Simulation summary

subsurface sulfur occupying an interstitial position in Si-terminated ZrSi2(021), axes c < a < b, 1.6 S atoms/nm², most stable site 2.58 to 5.16 Å deep by rev-vdW-DF2 (remark: this method missed its lab check on pure metals; metastable, as a structure with a displaced host atom lies over 1 eV lower) => energy change on absorbing S from H2S(g) and releasing H2(g) (negative if energetically favourable) 4.02 eV, ΔE relative to on-surface S 6.20 eV